First-principles data

Formula & Symmetry & Functional & Calculated electronic band gap [eV] \\
\hline
HfGeSi₂O₈ & No. 12 & DFT (PBE) & 2.79 \\